| formula | space group | system | lab value | functional | remark | result |
|---|---|---|---|---|---|---|
| ReMoTe4 | - | sheet | - | DFT-PBE | - | mean distance to the nearest neighbour 2.707 Å; height between the outermost atoms 4.041 Å; lattice constant a 3.413 Å; lattice constant b 6.278 Å; mean distance from the Re site to its 6 nearest neighbours 2.724 Å |
| Cu | Fm-3m | - | a = 3.6 Å (fcc, 293 K) | DFT-PBE | - | mean distance to the nearest neighbour 2.561 Å; lattice constant a 3.622 Å; mean distance from the Cu site to its 12 nearest neighbours 2.561 Å |
| CuSn3 | P63/mmc | cell parameters taken from CuIn3 | - | DFT-PBEsol | - | mean distance to the nearest neighbour 2.820 Å; mean distance from the Sn site to its 12 nearest neighbours 3.190 Å |
| Zr3Cl4F2 | - | sheet, +1.5% in-plane uniaxial strain perpendicular to the shortest lattice vector, other dimensions fixed | - | DFT-PBEsol | - | mean distance to the nearest neighbour 2.390 Å; height between the outermost atoms 3.545 Å; shortest distance from Cl to its first shell of neighbours 2.573 Å; longest distance from Cl to its first shell of neighbours 2.591 Å |
| L10 AuAg | - | uniaxial strain ∥ [100]: +3%, transverse dimensions constant | - | DFT-PBE | - | mean distance to the nearest neighbour 2.909 Å; shortest distance from Au to its first shell of neighbours 2.909 Å; longest distance from Au to its first shell of neighbours 2.997 Å |
| TaNbAs2 | Imm2 | +1% biaxial strain in the (001) plane, other dimensions held | - | DFT-r2SCAN | - | mean distance to the nearest neighbour 2.632 Å; shortest distance from Nb to its first shell of neighbours 2.634 Å; longest distance from Nb to its first shell of neighbours 2.646 Å |
| Ga4AlP5 | R3m | +6.75% shear deformation between [11-20] and [1-100] | - | DFT-r2SCAN | - | mean distance to the nearest neighbour 2.335 Å; shortest distance from Al to its first shell of neighbours 2.337 Å; longest distance from Al to its first shell of neighbours 2.388 Å |
| ZnAl6SnN8 | Pm | uniaxial strain ∥ [010]: -4.5%, transverse dimensions constant | - | DFT-PBE | - | mean distance to the nearest neighbour 1.884 Å; shortest distance from Al to its first shell of neighbours 1.841 Å; longest distance from Al to its first shell of neighbours 1.931 Å |
| WMoSe4 | P-6m2 | cell parameters taken from WMoS4 | - | PBE+D3(BJ) | - | mean distance to the nearest neighbour 2.495 Å; mean distance from the Se site to its 3 nearest neighbours 2.495 Å |
| TiTa2NbC4 | P2/m | (001) in-plane biaxial strain of +1.5%, no out-of-plane cell relaxation | - | DFT-r2SCAN | - | mean distance to the nearest neighbour 2.236 Å; shortest distance from Ta to its first shell of neighbours 2.230 Å; longest distance from Ta to its first shell of neighbours 2.249 Å |
| Hg3SeTe2 | P-3m1 | cell parameters taken from Cd3SeTe2 | - | DFT-PBEsol | - | mean distance to the nearest neighbour 2.917 Å; mean distance from the Hg site to its 6 nearest neighbours 2.943 Å |
| MgZn2O3 | P-3m1 | (0001) in-plane biaxial strain of +4.5%, no out-of-plane cell relaxation | - | DFT-PBEsol | - | mean distance to the nearest neighbour 2.184 Å; shortest distance from Zn to its first shell of neighbours 2.194 Å; longest distance from Zn to its first shell of neighbours 2.204 Å |
| BaCdSbF | P4/nmm | cell parameters taken from BaCdAsF | - | DFT (LDA) | - | mean distance to the nearest neighbour 2.690 Å; mean distance from the Sb site to its 4 nearest neighbours 2.826 Å |
| FePt | Pm-3m | on the lattice of FeCo | - | DFT-PBEsol | - | mean distance to the nearest neighbour 2.424 Å; mean distance from the Pt site to its 8 nearest neighbours 2.424 Å |
| CrO3 | Ama2 | uniaxial strain ∥ [100]: +3%, transverse dimensions constant | - | r2SCAN+D3(BJ) | doubtful | mean distance to the nearest neighbour 1.629 Å; shortest distance from Cr to its first shell of neighbours 1.584 Å |
| HfSnSe4 | P-3m1 | cell parameters taken from HfTiSe4 | - | PBE+D3(BJ) | - | mean distance to the nearest neighbour 2.650 Å; mean distance from the Sn site to its 6 nearest neighbours 2.660 Å |
| RuAl | Pm-3m | cell parameters taken from NiAl | - | DFT-PBEsol | - | mean distance to the nearest neighbour 2.478 Å; mean distance from the Ru site to its 8 nearest neighbours 2.478 Å |
| BiAsSTe2 | - | sheet, cell parameters taken from BiSbSTe2 | - | DFT-PBE | - | mean distance to the nearest neighbour 2.878 Å; height between the outermost atoms 6.818 Å; mean distance from the As site to its 6 nearest neighbours 2.964 Å |
| Ti3PdSi4 | Pm | (001) in-plane biaxial strain of +2%, no out-of-plane cell relaxation | - | DFT-r2SCAN | - | mean distance to the nearest neighbour 2.509 Å; shortest distance from Pd to its first shell of neighbours 2.527 Å; longest distance from Pd to its first shell of neighbours 2.933 Å |
| Cu3Ag3Sn2 | Pm | cell parameters taken from Au3Ag3Sn2 | - | DFT-PBEsol | - | mean distance to the nearest neighbour 2.630 Å; mean distance from the Cu site to its 12 nearest neighbours 2.867 Å |
| WMoS4 | - | sheet, cell parameters taken from WMoSe4 | - | DFT-PBEsol | - | mean distance to the nearest neighbour 2.421 Å; height between the outermost atoms 3.041 Å; mean distance from the S site to its 3 nearest neighbours 2.424 Å |
| rutile SnO2 | P42/mnm | +3.6% shear deformation between [100] and [001] | - | DFT-PBEsol | - | mean distance to the nearest neighbour 2.059 Å; shortest distance from O to its first shell of neighbours 2.059 Å; longest distance from O to its first shell of neighbours 2.087 Å |
| ScAl3N4 | P-43m | on the lattice of GaAl3N4 | - | DFT (LDA) | - | mean distance to the nearest neighbour 1.874 Å; mean distance from the Sc site to its 4 nearest neighbours 1.991 Å |
| NbSe2 | - | sheet | - | DFT-PBE | - | mean distance to the nearest neighbour 2.613 Å; height between the outermost atoms 3.340 Å; lattice constant a 3.480 Å; mean distance from the Nb site to its 6 nearest neighbours 2.613 Å |